{"formula": "Cd21PtSe22", "sg": "No. 2", "case": "(001) face", "xc": "r2SCAN meta-GGA", "ionization potential (IP) [eV]": 5.4}
{"formula": "ZnIr2S4", "sg": "No. 62", "xc": "r2SCAN meta-GGA", "modulus of rigidity (G) [GPa]": 59, "E [GPa]": 156}
{"formula": "ZnMoN2", "sg": "No. 186", "case": "(10-12) face", "xc": "r2SCAN meta-GGA", "surface formation energy [J m-2]": 2.2}
{"formula": "ZnInGaS4", "sg": "No. 82", "xc": "r²SCAN+rVV10", "D_calc [g/cm3]": 4.08, "decomposition energy ΔE_d (compound minus competing phases) [meV atom⁻¹]": 19, "cohesion energy [eV/atom]": 3.66}